{"formula": "gaseous PdCp2", "case": "name: bis(cyclopentadienyl)palladium", "xc": "ωB97X-D3(BJ)", "remark": "a ground state's spin is unsure", "Hirshfeld charge of the palladium atom [e]": 0.68, "Hirshfeld charge of each Cp ring [e]": -0.34, "Hirshfeld atomic spin population of palladium": 0.99, "Hirshfeld spin population on each cyclopentadienyl ligand": 0.51}